Compound  System  Theory  Result
[PtCl(H2O)3]+ in aqueous media  singlet square-planar complex  B3LYP-D4/C-PCM with no outer waters  r(Pt–Cl) 2.290 Å; shortest Pt–OH2 bond length 2.044 Å; largest Pt–Ow bond distance 2.101 Å
[PtCl(OH)5]²⁻ dianion in the aqueous phase  six-coordinate octahedral, total spin 0  B3LYP-D4/C-PCM with no outer waters  r(Pt–Cl) 2.386 Å; shortest Pt–OH bond length 2.008 Å; longest Pt–OH bond 2.030 Å